First-principles data

r2SCAN on r2SCAN+rVV10 geometries predicts that a surface Si atom (bonded to Cl and 2 Si, and to C of the adsorbate; 1.8 Å below the adsorbate-free surface's top heavy atom) beside reacted HCHO (inserted into a surface Si-Si bond) on Si(100)-(2×1), with one Cl on each dimer atom (coverage 0.85 per nm²) (remark: other products may be lower) has a ground-state q_Bader(Si) of 1.35 e and a Bader charge of Si with the core hole (hole charge included) of 0.22 e.